Simulation summary

InGaZnO<sub>4</sub> (amorphous, low density, 5.53 g/cm³), O atom (neighbours Zn at 1.96 Å (which has 4 O), In at 2.08 Å (4 O), In at 2.13 Å (5 O), In at 2.46 Å (5 O); 2.51 Å from the defect) at an O vacancy (charge +2; the missing O was bonded to 1 In, 1 Ga and 1 Zn; nearest metals Ga at 2.0 Å, Zn at 2.1 Å, In at 2.3 Å, Ga at 2.6 Å and Ga at 3.3 Å) / LAK ΔSCF on r²SCAN geometries (remark: not checked against measurements; a learned potential made the glass; includes a lasting rearrangement of the glass; without the cell's charged background, about 0.2 eV higher per unit of positive charge) / core-level O 1s binding-energy shift (relative to its element's mean in the defect-free film): 0.57 eV